r2SCAN+U gives Sn2MnNiO6 (R-3, No. 148) a shear modulus μ of 69 GPa and a tensile modulus of 182 GPa.

DFT-r2SCAN gives ordered Ge0.5Si0.5O2 (Cmmm, No. 65) a mass per unit volume of 5.35 g/cc, a formation energy ΔE_cp relative to the most competing phases of 95 meV/atom and an E_coh of 5.64 eV atom⁻¹.